[PBEsol (partly with r2SCAN force constants) + T-matrix and Boltzmann transport] 3C-silicon carbide (F4̄3m, no. 216), Re_Si defect, charge state +1, 2 unpaired electrons, free-carrier scattering neglected, defect concentration 1 × 10²⁰ cm⁻³ (remark: the same calculation in r2SCAN missed its lab check on dopants that give free carriers; the defect's scattering is probably a little low; leaves out scattering by the defect's spin or reorientation): average inverse relaxation time for phonon-defect scattering at 2 THz = 5.4 ns⁻¹, average inverse relaxation time for phonon-defect scattering at 3 THz = 210 ns⁻¹, average inverse relaxation time for phonon-defect scattering at 4 THz = 360 ns⁻¹, average inverse relaxation time for phonon-defect scattering at 6 THz = 69 ns⁻¹, average inverse relaxation time for phonon-defect scattering at 8 THz = 82 ns⁻¹, average inverse relaxation time for phonon-defect scattering at 12 THz = 90 ns⁻¹
[PBEsol (partly with r2SCAN force constants) + T-matrix and Boltzmann transport] ZnInGaO4 (R3m), B atom occupying a Zn lattice site, ordered model, charge +1, no free-carrier scattering, 1e20 defects/cm³ (remark: the same calculation in r2SCAN missed its lab check on dopants that give free carriers; the defect's scattering is probably a little low; the real, disordered material conducts heat much less well): average inverse relaxation time for phonon-defect scattering at 1 THz = 0.64 ns⁻¹, average inverse relaxation time for phonon-defect scattering at 1.5 THz = 5.4 ns⁻¹
[HSE06 (partly with r2SCAN force constants) + T-matrix and Boltzmann transport] β-gallium oxide, Gd_Ga defect, octahedral Ga site, neutral charge state, defect concentration 1 × 10²⁰ cm⁻³ (remark: the same calculation in r2SCAN missed its lab check): average inverse relaxation time for phonon-defect scattering at 1.5 THz = 8.3 ns⁻¹, average inverse relaxation time for phonon-defect scattering at 2 THz = 130 ns⁻¹, average inverse relaxation time for phonon-defect scattering at 3 THz = 100 ns⁻¹, average inverse relaxation time for phonon-defect scattering at 4 THz = 71 ns⁻¹, average inverse relaxation time for phonon-defect scattering at 6 THz = 65 ns⁻¹